DFT results

* Rb2KAu3Bi2 (R-3m), under +4.5% shear between [0001] and [11-20]: DFT-HSE06 electron band mass 0.38 mₑ
* Ir2Ni2GeSi (P4mm): DFT (LDA) (remark: doubtful: it includes the strain energy of another functional's geometry) ΔEf -0.34 eV/atom
* HfFe4Pd (F-43m): DFT-PBEsol volume per atom 12.8 Å3/atom
* Al6N2P3As (P3m1), biaxially strained by +2% in the (0001) plane, cell otherwise fixed: SCAN+rVV10 strain energy 9.981 meV/atom, mean in-plane stress σ∥ (positive = tensile) 4.433 GPa
* AgTlO2 (R-3m), +3.6% (11-20) biaxial strain: DFT-r2SCAN mean density of states in a window of roughly ±0.2 eV centred on EF 0.188 states/eV per atom, average Fermi velocity 2.259 10⁵ m/s, strain energy 23.05 meV/atom, mean in-plane stress σ∥ (positive = tensile) 6.366 GPa
* GeSeS (P4/mbm): DFT-PBEsol volume per atom 20.0 Å3/atom
* Ca3YTe4 (Cmmm): DFT-PBEsol bulk elastic modulus 47 GPa
* NiAs-type NbS, under uniaxial strain of -0.75% in the [11-20] direction: optB88-vdW calculated bandgap energy 0.00 eV
* La2Au4Zn2AlGa (C222), under +1.8% shear between [100] and [010]: DFT-r2SCAN ⟨dNN⟩ 2.724 Å, longest La bond length in the first coordination shell 3.549 Å
* Ba2NiP2 (I4/mmm), at 3 GPa: DFT-r2SCAN (remark: doubtful: the average over energy may be far from the value at the Fermi level itself, and can even change the other way) mean density of states in a window of roughly ±0.2 eV centred on EF 0.337 states/eV per atom
* Mg2ScN (R-3m): r2SCAN+SOC volume per atom 17.6 Å3/atom
* Mg2HgZnSe3S (Cm), P = 3 GPa: DFT-HSE06 calculated bandgap energy 2.39 eV